DFT results

Ni2GaAs (nickel gallium arsenide) (space group Pmc21, orthorhombic) was studied in PET-OMat-S (machine-learned potential), where its shear modulus (Hill average) equals 49.98 GPa and its Young's modulus (Hill average) equals 132.3 GPa. The (110) surface of chalcopyrite AgGaSe2 (space group I-42d) (4.3 Å film) was studied in PBEsol+D3(BJ), where its electron affinity equals 3.90 eV.